First-principles data

Cd3TeSe2 (Fdd2, no. 43) | r²SCAN+rVV10 | energy above hull: 8 meV/atom | cohesive energy: 2.63 eV/atom | density: 5.69 g/cm³ | formation energy with spin-orbit coupling: -0.644 eV/atom